Calculated properties

DFT-LDA run on Al2CO [P-4m2] finished: CBM effective mass = 0.26 m_0
rMS-RPBEl run on trigonal Cd1 F6 Rh1 Tl1 [P312] finished: CBM effective mass = 1.81 m_0
DFT (r2SCAN) run on CsSrAs [P4/nmm] finished: CBM effective mass = 0.25 m_0
DFT-LDA run on TlCdSbCl6 [P312] finished: CBM effective mass = 1.04 m_0